Computed values

## Ge2SiTa (P-4m2, #115)
revPBE results
formation energy: 0.7 eV atom⁻¹

## Al2Sc (Fd-3m, #227), on the lattice of YAl2
LDA results
density of electronic states g(E) within roughly 0.2 eV on either side of the Fermi level: 0.628 states/eV per atom
VRH shear modulus G: 54.55 GPa
E_Hill: 125.0 GPa
elastic stiffness coefficient c11: 140.8 GPa
elastic stiffness coefficient c12: 17.72 GPa
elastic stiffness coefficient c44: 50.33 GPa

## B3N5Sb2 (R3m, #160), at 5 GPa
GGA-PBE results
density of electronic states g(E) within roughly 0.2 eV on either side of the Fermi level: 0.247 states/eV per atom

## ordered Hg0.25Zn0.75Se0.5Te0.5 (Pmm2, #25), +1% biaxial strain in the (001) plane
Stillinger-Weber (force field) results
energy difference ΔE with respect to the unstrained lattice: 1.273 meV per atom
average in-plane stress (σxx + σyy)/2 (tensile > 0): 0.753 GPa